Computed values

Ni on the Al site at the (101)[010] symmetric tilt grain boundary of θ-CuAl2, number of solute atoms per unit GB area = 1.08 nm⁻² by RPBE (remark: not checked against measurements; a lower structure of the clean boundary exists) → segregation energy from the same sort of site in bulk CuAl2 (negative if bound) (most stable site) -0.83 eV